{"compound": "bare Mo(110) surface", "system": "ordered monolayer of the phosphonic acid C12H27O3P (R-PO(OH)2 → RPO3H* + ½ H2, R = dodecyl), 3.58 molecules per nm², 1 per cell", "method": "rev-vdW-DF2", "remark": "this kind of calculation missed its lab check; such changes were mostly too negative", "ΔΦ [eV]": -1.73}
{"compound": "pristine (0001) face of the α polymorph of Al2O3", "system": "ordered monolayer of the phosphonic acid C2H7O3P (R-PO(OH)2 → RPO3H* + H*, R = ethyl, H* on a surface anion), 5.11 molecules per nm², 1 per cell", "method": "rev-vdW-DF2", "remark": "this kind of calculation missed its lab check; such changes were mostly too negative; protons moved, so the layer isn't quite the equation's product; includes a rearrangement of the surface", "work function shift ΔΦ on coating (vacuum-level step, excluding band bending) [eV]": -0.20}
{"compound": "bare Cu(111) surface", "system": "ordered monolayer of the phosphonic acid C11H25O3P (R-PO(OH)2 → RPO3H* + ½ H2, R = undecyl), 4.55 molecules per nm², 1 per cell", "method": "r²SCAN+rVV10 on rev-vdW-DF2 geometries", "remark": "this kind of calculation missed its lab check; such changes were mostly too negative", "ΔΦ [eV]": -1.09}
{"compound": "clean monoclinic HfO2(001)", "system": "ordered monolayer of the amine C10H6F17N (R-NH2 → RNH2*, R = 1H,1H,2H,2H-perfluorodecyl), 1.9 molecules per nm², 1 per cell", "method": "rev-vdW-DF2", "remark": "this kind of calculation missed its lab check; such changes were mostly too negative", "work function shift ΔΦ on coating (vacuum-level step, excluding band bending) [eV]": -0.65}
{"compound": "bare Ru(0001)", "system": "ordered monolayer of the carboxylic acid C12H24O2 (R-COOH → RCOO* + ½ H2, R = undecyl), 4.54 molecules per nm², 2 per cell", "method": "r²SCAN+rVV10 on rev-vdW-DF2 geometries", "remark": "this kind of calculation missed its lab check; such changes were mostly too negative", "ΔΦ [eV]": -1.56}
{"compound": "bare W(110) surface", "system": "ordered monolayer of the thiol C12H10S (R-SH → RS* + ½ H2, R = biphenyl-4-yl), 3.54 molecules per nm², 1 per cell", "method": "optB88-vdW on rev-vdW-DF2 geometries", "remark": "this kind of calculation missed its lab check; such changes were mostly too negative; noisy by about 0.05 eV", "ΔΦ [eV]": -1.45}